Task: estimate the HSE06 on r2SCAN geometries result for rutile GeO<sub>2</sub>:Nb (P42/mnm) with Nb_Ge on 6.25% of Ge sites, 2.2×10²¹ cm⁻³ (neutral dopants on a regular lattice, r2SCAN cell of the dopant-free crystal, SOC off) (remark: not checked against measurements).
Answer: theoretical ⟨E⟩ − E<sub>v</sub> of the majority-spin impurity band in the bandgap 2.59 eV, theoretical lower edge of the majority-spin in-gap impurity band relative to the VBM 2.47 eV, theoretical E<sub>top</sub> − E<sub>VBM</sub> of the majority-spin in-gap impurity band 2.65 eV, majority-spin in-gap impurity band (IB) filling factor 100 %, Nb contribution to the majority-spin impurity band in the band gap 80 % and fraction of the majority-spin in-gap impurity band localized on the nearest neighbors of Nb 5 %

Task: estimate the HSE06 on r2SCAN geometries result for W_Mg-doped MgZnO<sub>2</sub> (Pmc21) at 6.25% site fraction, 1.3×10²¹ W/cm³ (ordered alloy, neutral dopant supercell, cell not relaxed after doping (undoped r2SCAN lattice), m site, no spin-orbit) (remark: not checked against measurements; another form is close in energy, and other methods may prefer it).
Answer: theoretical ⟨E⟩ − E<sub>v</sub> of the majority-spin impurity band in the bandgap 2.80 eV, theoretical lower edge of the majority-spin in-gap impurity band relative to the VBM 2.58 eV, theoretical E<sub>top</sub> − E<sub>VBM</sub> of the majority-spin in-gap impurity band 2.94 eV, majority-spin in-gap impurity band (IB) filling factor 100 %, W contribution to the majority-spin impurity band in the band gap 61 % and fraction of the majority-spin in-gap impurity band localized on the nearest neighbors of W 18 %